Compound & Space group & Method & Result \\
\hline
CsCeCr2O8 & C2/m, No. 12 & HSE06 & theoretical min. direct gap 1.92 eV \\
BaFe2O4 & P6322, No. 182 & r2SCAN+U & closest Fe–O contact distance 1.84 Å; closest Ba–O contact distance 2.87 Å \\